LDA run on InAl2SbAs2 in Immm finished: density of states within about 0.2 eV of the Fermi level = 0.473 states/eV per atom
LDA run on Zn2GaAl2 in I4/mmm finished: density of states within about 0.2 eV of the Fermi level = 0.296 states/eV per atom